formula, space group, case, functional, remark, ¹³C Fermi contact term a [MHz], b(¹³C) (where A∥ = a + 2b) [MHz]
4H-SiC, P63mc, "Ge on Si's site next to a vacancy of C, 4H polytype, charge -1, spin 1/2, on the hexagonal site of C and the hexagonal site of Si, about C1 symmetry, nucleus: C with 4 Si at 1.88 to 1.91 Å, 1.91 Å from the atom with the most spin", r2SCAN on HSE06 geometries, in a test radical the isotropic part was over 25% off the all-electron value, 52.1, 4.79